r²SCAN-D4//ωB97X-D3(BJ) predicts that the gas-phase dissociative electron attachment e⁻ + RuCpMe(CO)2 → RuMe(CO)2 + Cp⁻ (remark: not checked against measurements) has a thermochemical threshold at 0 K of 2.37 eV.

CCSD(T)//ωB97X-D3(BJ) predicts that the gas-phase dissociative ionization e⁻ + SiCl2(CO) → SiCl2 + CO⁺ + 2 e⁻ (remark: not checked against measurements) has a thermochemical threshold at 0 K of 14.02 eV.

B2GP-PLYP-D3(BJ)//ωB97X-D3(BJ) gives the gas-phase dissociative electron attachment e⁻ + Hdmamp → (CH3)2NCHC(CH3)2OH⁻ + H (parent molecule: 1-dimethylamino-2-methyl-2-propanol) (remark: not checked against measurements) a thermochemical threshold at 0 K of 3.67 eV.

B2GP-PLYP-D3(BJ)//ωB97X-D3(BJ) predicts that the gas-phase dissociative ionization e⁻ + Cu(vtms) → Cu⁺ + SiMe3(vinyl) + 2 e⁻ (vtms: vinyltrimethylsilane) (remark: not checked against measurements) has a thermochemical threshold at 0 K of 8.24 eV.

PBE0-D3(BJ)//ωB97X-D3(BJ) gives the gas-phase dissociative ionization e⁻ + GaEt2Cl → GaEtCl⁺ + C2H5 + 2 e⁻ (remark: not checked against measurements) a thermochemical threshold at 0 K of 9.68 eV.

B2GP-PLYP-D3(BJ)//ωB97X-D3(BJ) gives the gas-phase dissociative electron attachment e⁻ + HfCl3(SMe) → HfCl2(SMe) + Cl⁻ (remark: not checked against measurements) a thermochemical threshold at 0 K of 1.86 eV.

PBE0-D3(BJ)//ωB97X-D3(BJ) gives the gas-phase dissociative electron attachment e⁻ + GeCl2(NCMe) → GeCl2⁻ + MeCN (NCMe: acetonitrile) (remark: not checked against measurements) a thermochemical threshold at 0 K of -0.98 eV.

r²SCAN-D4//ωB97X-D3(BJ) gives the process GaH₃(AsH₃)(g) + e⁻ → GaH₂(AsH₃)(g) + H⁺(g) + 2e⁻ (remark: not checked against measurements) a thermochemical threshold at 0 K of 16.91 eV.

PBE0-D3(BJ)//ωB97X-D3(BJ) predicts that the gas-phase dissociative ionization e⁻ + GeMe3(StBu) → GeMe3⁺ + StBu + 2 e⁻ (remark: not checked against measurements) has a thermochemical threshold at 0 K of 9.59 eV.

B2GP-PLYP-D3(BJ)//ωB97X-D3(BJ) gives the gas-phase dissociative electron attachment e⁻ + RuMe4 → RuMe3 + CH3⁻ (remark: not checked against measurements) a thermochemical threshold at 0 K of 2.76 eV.

r²SCAN-D4//ωB97X-D3(BJ) gives electron-impact dissociative attachment of InBr₂ gas forming InBr and Br⁻ (remark: not checked against measurements) a thermochemical threshold at 0 K of -1.66 eV.

PBE0-D3(BJ)//ωB97X-D3(BJ) predicts that the gas-phase dissociative electron attachment e⁻ + LaMe2(OH) → LaMe2⁻ + OH (remark: not checked against measurements) has a thermochemical threshold at 0 K of 4.41 eV.

ωB97M-V//ωB97X-D3(BJ) gives the gas-phase ion-pair formation e⁻ + Rh(allyl)(CO) → Rh(allyl)⁻ + CO⁺ + e⁻ (remark: not checked against measurements) a thermochemical threshold at 0 K of 15.92 eV.

PBE0-D3(BJ)//ωB97X-D3(BJ) predicts that the gas-phase dissociative ionization e⁻ + InH2(OH2) → InH2 + H2O⁺ + 2 e⁻ (remark: not checked against measurements) has a thermochemical threshold at 0 K of 12.74 eV.

B2GP-PLYP-D3(BJ)//ωB97X-D3(BJ) predicts that e + Fe(PF₃) → Fe+ + PF₃- + e (ion-pair production, gas phase) (remark: not checked against measurements; a ground state's spin is unsure) has a thermochemical threshold at 0 K of 8.23 eV.

ωB97M-V//ωB97X-D3(BJ) gives the gas-phase dissociative ionization e⁻ + ICl → I + Cl⁺ + 2 e⁻ (remark: not checked against measurements) a thermochemical threshold at 0 K of 15.02 eV.